First-principles data

## tetragonal FeRbF3 (space group P4/mmm, tetragonal)
r²SCAN results
net magnetic moment: 0.0 μB per atom
measured: FeRbF3 (phase not stated): saturation moment per atom = 0.103 μB (1.46 K, weak spontaneous moment)

## YHf2TaN4 (space group P63/mmc)
r²SCAN results
formation energy: -1.7 eV per atom

## cubic TiCo2Sb (space group Fm-3m, cubic)
r²SCAN results
volume: 14 Å³ per atom

## tetragonal Cu2LiPS4 (space group I-42m, tetragonal)
HSE06 results
calculated least direct gap: 2.86 eV

## tetragonal strontium tungstate
DD-r²SCANH with spin-orbit coupling results
calculated band gap: 7.5 eV

## cubic PtPdCo6 (space group Fm-3m, cubic)
r²SCAN results
net magnetic moment: 1.6 μB per atom

## orthorhombic potassium hydrogen disilicate (space group P212121, orthorhombic)
G0W0 from r²SCAN, before the exciton results
calculated band gap by G0W0, before the exciton: 8.80 eV

## orthorhombic LuTlF4 (space group Pnma, orthorhombic)
HSE06 results
volume: 15 Å³ per atom

## RbCa2IO6 (space group P-31m)
GGA-PBE results
density: 3.05 g/cm³
energy above competing phases: -91 meV/atom
cohesive energy: 4.20 eV/atom

## Na3NbO4 (space group Pmn21)
r²SCAN results
shear modulus: 16.3 GPa
Young's modulus: 44 GPa

## cubic CuTi3 (space group Pm-3m, cubic)
r²SCAN results
net magnetic moment: 0.4 μB per atom

## monoclinic Co3Lu2Si5 (space group C2/c, monoclinic)
r²SCAN results
density: 7.87 g/cm³
energy above competing phases: -24 meV/atom
cohesive energy: 5.31 eV/atom
states at Fermi level: 0.30 per eV per atom